DFT results

With r2SCAN+rVV10, we obtain for the reaction Ru(tmm)(CO)3 → Ru(tmm)(CO)2* + CO* (Ru(tmm)(CO)3 = tricarbonyl(trimethylenemethane)ruthenium) at a full inhibitor layer of pyridine (bound by pyridine → C5H4N* + ½ H2; 4.5 per nm²) on bare TiN(100) (1.78 nm² cell) (remark: an unconfirmed saddle; its electronic state is in doubt) a reacting Ru···C separation at the transition state of 3.04 Å and a reacting C···Ti separation at the transition state of 6.78 Å.